{"formula": "CsCl-type GdCu", "case": "(110) surface plane, film thickness 14.6 Å", "xc": "WC", "remark": "doubtful: it includes the strain energy of another functional's geometry", "surface energy γ [J m-2]": 1.06}
{"formula": "Nb2W", "sg": "No. 139", "case": "(001) surface plane, film thickness 14.6 Å", "xc": "DFT-LDA", "remark": "doubtful: it includes the strain energy of another functional's geometry", "surface energy γ [J m-2]": 2.93}
{"formula": "MnFe2Ni3", "sg": "No. 12", "case": "(100) surface plane, film thickness 7.4 Å", "xc": "DFT (PBEsol)", "surface energy γ [J m-2]": 2.99}
{"formula": "TaCo", "sg": "No. 63", "case": "(110) surface plane, film thickness 4.2 Å", "xc": "vdW-DF2", "remark": "doubtful: it includes the strain energy of another functional's geometry", "surface energy γ [J m-2]": 1.98}